With r2SCAN+rVV10, we obtain for dilute Nb(Sn) in tetragonal OSn a heat of solution at saturation of 3.49 eV, a change of volume of -7.2 Å³ per solute atom and a strongest binding with a neighbouring vacancy of 1.78 eV.
Calculations on Cl on S's site in Hf3ZrS8 (R-3m) (site 6c at 0 0 0.25, in the growth that favours it most) with r2SCAN+rVV10 with HSE06 band edges yield a formation energy with Fermi level at valence band top (charge +1) of -1.23 eV and a formation energy with Fermi level at valence band top (charge 0) of 0.45 eV.
Calculations on the (10-11) surface of GaAlO3 (R32) (ending in O over Al, from the bulk band edges) with DFT (r2SCAN) yield an ionization energy of 8.42 eV.
With r2SCAN+U+rVV10, we obtain for Mn2BrCl3 (C2/m) a net moment of 0.00 μB/atom.
With r2SCAN+U, we obtain for the (010) surface of La2TiVO6 (P21/c) (ending in O over O and La, from the bulk band edges) an ionization energy of 3.48 eV.
With hybrid DFT (HSE06), we obtain for B on Mg's site next to N on O's site in MgO (Fm-3m) a transition level above valence band (0/-2) of 6.23 eV and a transition level below conduction band (0/-2) of 0.31 eV.
Calculations on a (001)-oriented surface of ε-Au₃In (AuIn termination above 2 Au) with DFT (r2SCAN) yield a tensile surface stress averaged over directions of 2.4 N/m.
With hybrid DFT (HSE06), we obtain for a (001)-oriented surface of CdS₂Zn (I-42d) (Cd (out of CdZn) termination above 2 S, from the bulk band edges) an electron affinity of 3.43 eV.